| Crystal | Space group | Method | Remark | Excess enthalpy over a mechanical mixture of F-43m AlAs and F-43m GaAs [meV atom⁻¹] |
|---|---|---|---|---|
| Al3GaAs4 | P-43m | HSE06 | doubtful: it includes the strain energy of another functional's geometry | 1.965 |